Calculated properties

[DD-PBE0 on HSE06 geometries] alpha-Al2O3 (R-3c), Ga on Al's site next to interstitial Cu, charge +3, spin 1, about C1 symmetry, nucleus: O with 1 Cu at 1.92 Å and 4 Al at 1.92 to 2.12 Å, 1.92 Å from the atom with the most spin: ¹⁷O isotropic hyperfine coupling constant = -19.9 MHz, A_dip(¹⁷O) (A∥ = A_iso + 2A_dip) = -14.8 MHz, ¹⁷O quadrupole coupling constant = -3.49 MHz, spin density integrated over the atom's Voronoi cell = 0.153 electrons
[HSE06] hafnium oxide (HfO2) (#29), Mg-on-Hf substitution neighboring a N-on-O substitution (MgHf–NO), charge +2, spin 1/2, on the O site with 3 Hf at a mean 2.10 Å, about C1 symmetry, nucleus: O with 4 Hf at 2.12 to 2.28 Å, 2.55 Å from the atom with the most spin (remark: the electron may be partly the host's own): ¹⁷O isotropic hyperfine coupling constant = -4.36 MHz, A_dip(¹⁷O) (A∥ = A_iso + 2A_dip) = -2.74 MHz, ¹⁷O quadrupole coupling constant = -1.45 MHz, EFG asymmetry (Vxx − Vyy)/Vzz = 0.26, spin density integrated over the atom's Voronoi cell = 0.015 electrons, site-projected net spin of s character (PAW sphere) = 0.001 electrons
[r2SCAN on HSE06 geometries] m-ZrO2, Sr-on-Zr substitution neighboring an O monovacancy (SrZr–VO), charge -1, spin 1/2, on the O site with 3 Zr at a mean 2.09 Å, about C1 symmetry, nucleus: O with 3 Zr at 2.07 to 2.15 Å, 2.15 Å from the atom with the most spin (remark: in a test radical the isotropic part was over 25% off the all-electron value): ¹⁷O isotropic hyperfine coupling constant = -7.83 MHz, A_dip(¹⁷O) (A∥ = A_iso + 2A_dip) = -2.54 MHz